Simulation summary

compound & space group & case & method & remark & result \\
\hline
shirokshinite (KNaMg$_{2}$Si$_{4}$O$_{10}$F$_{2}$) & - & -3% uniaxial strain parallel to [100] & r²SCAN & without LO-TO splitting & highest Γ-point phonon frequency 1155 cm-1 \\
hexagonal LaLuO$_{3}$ & P-6m2, no. 187 & - & WC & - & CBM effective mass 0.51 m₀ \\